Calculated properties

| Formula | Space group | Case | Theory | Remark | Result |
|---|---|---|---|---|---|
| ordered Ba₀.₇₅Sr₀.₂₅Mg | No. 123 | -1.5% [001] uniaxial strain | DFT-PBEsol | doubtful | E(ε) − E(0) 0.061 meV per atom |
| Mo₂Ni | No. 140 | -1.6% biaxial strain parallel to (001) | EAM (force field) | - | E(ε) − E(0) 10.77 meV per atom; mean in-plane stress σ_∥ (positive = tensile) -7.665 GPa |
| ordered Zr₀.₅Ti₀.₅Se₂ | No. 10 | -1% [010] uniaxial strain | HSE06+D3(BJ) | - | E(ε) − E(0) 0.893 meV per atom; longitudinal stress in uniaxial tension (+) or compression (−) -1.264 GPa |
| Zr2TiS2Se4 | P3m1 | +1% biaxial strain in the (0001) plane | r²SCAN+D3(BJ)-ATM | - | E(ε) − E(0) 2.012 meV per atom; mean in-plane stress σ_∥ (positive = tensile) 1.413 GPa |
| Hf₁₁Ru | No. 71 | -2.4% biaxial strain parallel to (010) | DFT-r2SCAN | doubtful | E(ε) − E(0) 8.153 meV per atom |
| ordered InBr₀.₈I₀.₂ | No. 12 | [001], [010] shear strain component = +3.6% | DFT-r2SCAN | - | E(ε) − E(0) 1.707 meV per atom; tangential stress 0.406 GPa |
| Ag₇Cu | No. 166 | -3% biaxial strain parallel to (0001) | PET-OMat-S (machine-learned potential) | - | E(ε) − E(0) 16.46 meV per atom; mean in-plane stress σ_∥ (positive = tensile) -5.718 GPa |
| SrAg₂SeTe | No. 156 | +1.5% biaxial strain parallel to (101̄0) | DFT-r2SCAN | - | E(ε) − E(0) 2.794 meV per atom; mean in-plane stress σ_∥ (positive = tensile) 1.085 GPa |
| Pt₇Ni₅ | No. 25 | -1% biaxial strain parallel to (010) | DFT-r2SCAN | doubtful | E(ε) − E(0) 3.437 meV per atom; mean in-plane stress σ_∥ (positive = tensile) -3.876 GPa |
| Mg₂Fe₂Ge₂N | No. 12 | +1.5% biaxial strain parallel to (010) | PET-MAD-S 1.6 (machine-learned potential) | - | E(ε) − E(0) 2.431 meV per atom; mean in-plane stress σ_∥ (positive = tensile) 1.898 GPa |
| UAl₂ | No. 227 | +2.4% [001] uniaxial strain | PET-OMat-S (machine-learned potential) | - | E(ε) − E(0) 6.133 meV per atom; longitudinal stress in uniaxial tension (+) or compression (−) 4.166 GPa |
| Ti₂W₅ | No. 12 | +1.6% [010] uniaxial strain | PET-OMat-S (machine-learned potential) | - | E(ε) − E(0) 2.951 meV per atom; longitudinal stress in uniaxial tension (+) or compression (−) 3.657 GPa |
| AgCdGaTe2Se | Cc | -1.5% biaxial strain in the (100) plane | DFT-PBEsol | - | E(ε) − E(0) 3.602 meV per atom; mean in-plane stress σ_∥ (positive = tensile) -1.273 GPa |
| Ga₃AlTeSe₃ | No. 156 | +0.5% biaxial strain parallel to (0001) | r²SCAN+D3(BJ) | - | E(ε) − E(0) 0.421 meV per atom; mean in-plane stress σ_∥ (positive = tensile) 0.575 GPa |
| TiMoAs₂ | No. 26 | +2% [001] uniaxial strain, lateral dimensions fixed | PET-OMat-S (machine-learned potential) | - | E(ε) − E(0) 4.611 meV per atom; longitudinal stress in uniaxial tension (+) or compression (−) 4.214 GPa |
| rock-salt SnTe | Fm-3m | -2.4% uniaxial strain along [001], other dimensions held | DFT-r2SCAN | - | E(ε) − E(0) 8.185 meV per atom; longitudinal stress in uniaxial tension (+) or compression (−) -3.421 GPa |